Q: What does PET-MAD-S 1.6 (machine-learned potential) give for ZrTiO₄ (Cm) (ε_biax = -1.2% in the (010) plane)?
A: The E(ε) − E(0) is 3.838 meV atom⁻¹ and the half-trace of the in-plane stress tensor (compression negative) is -3.820 GPa.

Task: estimate the DFT (LDA) result for Li₃Cr₂Zn₃ (P4mm) (ε_biax = +1% in the (001) plane).
Answer: magnetic moment per atom 1.0 μ_B/atom

Q: What does r2SCAN+rVV10 give for NaHgB₂C₂ (P-3m1)?
A: The near-Fermi-level density of states (DOS, window half-width ≈ 0.2 eV) is 0.252 states/eV per atom.

Q: What does DFT (PBE) give for SnTaSe₂Te₂ (Cm) (remark: doubtful: the average over energy may be far from the value at the Fermi level itself, and can even change the other way)?
A: The near-Fermi-level density of states (DOS, window half-width ≈ 0.4 eV) is 0.592 states/eV per atom.